First-principles data

crystal, case, method, remark, result
charge-compensated Zn-doped tetragonal ZrO2 (P42/nmc) with Zn on 3.12% of cation sites and vacancies on 1.56% of O sites, "clamped to the polar phase's (111) plane at -2% biaxial strain, in its own lowest orientation, one quasi-random Zr31ZnO63 cell", r2SCAN, the same calculation in r2SCAN+rVV10 missed its lab check, "tr(ε^S)/3 (static, relative) 45.7; static relative permittivity perpendicular to the film plane, strain held fixed, 4-fold axis inclined about 55° to the normal 59.1; smallest principal component of the clamped static dielectric tensor 18.8; middle principal static relative permittivity at fixed strain 42.6; largest principal static dielectric constant at fixed strain 75.8"
polar Pca2₁ phase of Hf0.5Zr0.5O2 with 12.5 cat.% Sc and compensating vacancies on 3.12% of O sites, "stress-free, one quasi-random Hf14Zr14Sc4O62 cell", r2SCAN+rVV10, -, "tr(ε^S)/3 (static, relative) 28.8; long-axis (a) static dielectric constant, strain-clamped 20.3; low-frequency dielectric constant along [010], clamped cell 25.1; κ along the polar axis c (static, fixed strain) 41.0"
monoclinic (P21/c) Hf0.5Zr0.5O2 with Mg on 3.12% of the cation sites and compensating vacancies on 1.56% of the O sites, "clamped to the polar phase's (001) plane at +2% biaxial strain, in its own lowest orientation, one quasi-random Zr16Hf15MgO63 cell", r2SCAN, not checked against measurements, "tr(ε^S)/3 (static, relative) 18.6; low-frequency clamped dielectric constant normal to the film, long and twofold axes in-plane 20.8; one third of the trace of the optical dielectric tensor 4.62; smallest principal component of the clamped static dielectric tensor 15.7; middle principal static relative permittivity at fixed strain 19.0; largest principal static dielectric constant at fixed strain 20.9"
"P21/c HfO2 with 6.25% of the cations replaced by Sc, charge-balanced by O vacancies at 1.56% site concentration", "clamped to the polar phase's (001) plane at +3% biaxial strain, in its own lowest orientation, one quasi-random Hf30Sc2O63 cell", LDA, not checked against measurements, "tr(ε^S)/3 (static, relative) 17.6; low-frequency clamped dielectric constant normal to the film, long and twofold axes in-plane 19.4; one third of the trace of the optical dielectric tensor 4.92; smallest principal component of the clamped static dielectric tensor 15.1; middle principal static relative permittivity at fixed strain 18.2; largest principal static dielectric constant at fixed strain 19.4"